Computed values

When holes in Ru<sub>2</sub>ZrSi (Fm-3m) is calculated with r2SCAN + spin-orbit coupling (remark: The undoped crystal's own electrons and holes change the coefficient by 10 μV/K or more up to 10¹⁹ per cm³ at 600 K and up to 10¹⁹ at 900 K, and the second set's often at heavier doping and lower temperature too. Those values hang on the gap, and on giving electrons and holes the same relaxation time. HSE06 gives these bands a gap of 0.89 eV), the (S²σ/τ)_max at T = 300 K subject to abs(S) ≥ 100 μV/K is 4.3 ×10¹⁰ W/(m K² s) and the (S²σ/τ)_max at T = 900 K subject to abs(S) ≥ 100 μV/K is 28 ×10¹⁰ W/(m K² s).
We ran r2SCAN + spin-orbit coupling on holes in B1 AgF (remark: The undoped crystal's own electrons and holes change the coefficient by 10 μV/K or more up to 10²¹ per cm³ at 300 K, up to 10²¹ at 600 K and up to 10²¹ at 900 K, and the second set's often at heavier doping and lower temperature too. Those values hang on the overlap, and on giving electrons and holes the same relaxation time. r2SCAN can close a real gap. HSE06 gives these bands a gap of 1.31 eV) and found that its largest ratio of power factor to scattering time at 300 K is 77 ×10¹⁰ W/(m K² s), its largest ratio of power factor to scattering time at 600 K is 82 ×10¹⁰ W/(m K² s) and its largest ratio of power factor to scattering time at 900 K is 66 ×10¹⁰ W/(m K² s).
We ran r2SCAN + spin-orbit coupling on holes in Sn3As4 (P-43m) (remark: The undoped crystal's own electrons and holes change the coefficient by 10 μV/K or more up to 10¹⁹ per cm³ at 900 K, and the second set's often at heavier doping and lower temperature too. Those values hang on the gap, and on giving electrons and holes the same relaxation time. r2SCAN usually makes a gap too narrow. HSE06 gives these bands a gap of 1.09 eV) and found that its largest ratio of power factor to scattering time at 300 K is 30 ×10¹⁰ W/(m K² s), its largest ratio of power factor to scattering time at 600 K is 65 ×10¹⁰ W/(m K² s) and its largest ratio of power factor to scattering time at 900 K is 110 ×10¹⁰ W/(m K² s).
We ran HSE06 + spin-orbit coupling on holes in Tl<sub>2</sub>P<sub>2</sub>S<sub>6</sub> (Immm) and found that its largest ratio of power factor to scattering time at 300 K is 22 ×10¹⁰ W/(m K² s), its largest ratio of power factor to scattering time at 600 K is 32 ×10¹⁰ W/(m K² s) and its largest ratio of power factor to scattering time at 900 K is 35 ×10¹⁰ W/(m K² s).
We ran HSE06 + spin-orbit coupling on holes in BaTaO<sub>2</sub>N (P4/mmm) and found that its (S²σ/τ)_max at T = 300 K subject to abs(S) ≥ 100 μV/K is 20 ×10¹⁰ W/(m K² s).
When holes in MgSnN<sub>2</sub> (Pna2<sub>1</sub>) is calculated with HSE06 + spin-orbit coupling, the largest ratio of power factor to scattering time at 300 K is 11 ×10¹⁰ W/(m K² s), the largest ratio of power factor to scattering time at 600 K is 30 ×10¹⁰ W/(m K² s) and the largest ratio of power factor to scattering time at 900 K is 45 ×10¹⁰ W/(m K² s).
When hole transport in Li₃PrSb₂ (P3̄m1, trigonal) is calculated with HSE06, the (S²σ/τ)_max at T = 300 K subject to abs(S) ≥ 100 μV/K is 3.9 ×10¹⁰ W/(m K² s), the (S²σ/τ)_max at T = 600 K subject to abs(S) ≥ 100 μV/K is 12 ×10¹⁰ W/(m K² s) and the (S²σ/τ)_max at T = 900 K subject to abs(S) ≥ 100 μV/K is 38 ×10¹⁰ W/(m K² s).
We ran r2SCAN + spin-orbit coupling on n-type conduction in chalcopyrite GaAlAs<sub>2</sub> and found that its (S²σ/τ)_max at T = 300 K subject to abs(S) ≥ 100 μV/K is 21 ×10¹⁰ W/(m K² s).